Computed values

At the GFN1-xTB (tight binding) level, monoclinic SnSi7C5Ge3 [Pm] shows an electronic density of states near the Fermi level (within about 0.4 eV) of 0.232 states/eV per atom.
According to DFT-PBEsol, a free-standing 2D crystal of tin(II) telluride (SnTe) (uniaxial strain of +0.75% in the sheet plane, transverse to the shortest primitive vector) has a mean distance to the closest neighbouring atom of 2.884 Å, a z_max − z_min of the atomic positions of 3.131 Å, a d_min(Sn–first shell) of 2.884 Å, a maximum first-shell bond length around tin of 3.180 Å and an in-plane transverse strain of -0.409 %.